First-principles data

Crystal; Space group; Theory; Interband ε2 (3 eV); Interband ε2 (5 eV)
NNbTi2Zn; P4/mmm; r²SCAN; 18; 7.2
Al3NiRh2Zr3; P-62m; r²SCAN; 15; 9.7